[r²SCAN+rVV10] SiO2(101) (α-cristobalite, 4.9 single silanols/nm²), band of the umbrella of CH3 bonded to C (mixed with the wag of CH2 bonded to C and N; 2 modes per cell) at the reacting site after the step O-H* + SiMe3(NEt2) → O-SiMe2(NEt2)* + CH4, 1.6 nm² cell (remark: not checked against measurements; the product may have lower forms): infrared intensity (per cell, field normal to the surface) = 21 km/mol